DFT results

HSE gives the iron–nitrogen complex (Fe(Ga)–N(O)) in β-Ga2O3 (charge +1, spin 5/2, on the Ga site with 6 O at a mean 2.00 Å and the O site with 3 Ga at a mean 1.87 Å, about Cs symmetry, nucleus: Ga with 4 O at 1.83 to 1.86 Å, 3.34 Å from the atom with the most spin, mean of 2 alike) (remark: the isotropic part lacks core polarization) a smallest-magnitude principal value of the ⁶⁹Ga hyperfine tensor of 5.11 MHz, an intermediate-magnitude principal value of the ⁶⁹Ga hyperfine tensor of 5.64 MHz and a largest-magnitude principal value of the ⁶⁹Ga hyperfine tensor of 7.78 MHz.
HSE predicts that the lithium–beryllium complex (Li(Ga)–Be(i)) in wurtzite GaN (charge +1, spin 1/2, about Cs symmetry, nucleus: Ga with 4 N at 1.93 to 1.95 Å, 1.95 Å from the atom with the most spin, mean of 2 alike) (remark: the isotropic part lacks core polarization) has a smallest-magnitude principal value of the ⁶⁹Ga hyperfine tensor of -99.4 MHz, an intermediate-magnitude principal value of the ⁶⁹Ga hyperfine tensor of -102 MHz and a largest-magnitude principal value of the ⁶⁹Ga hyperfine tensor of -104 MHz.